r2SCAN+U+rVV10 shifted to the HSE06 gap gives Cs2VBr5 (I4mm) a refractive index at long wavelengths of 1.77, an electronic permittivity of 3.12, a refractive index at 589 nm of 1.82, a birefringence at long wavelengths of 0.029, a birefringence at 589 nm of 0.030 and an onset of direct absorption at 1 per μm of 2.87 eV.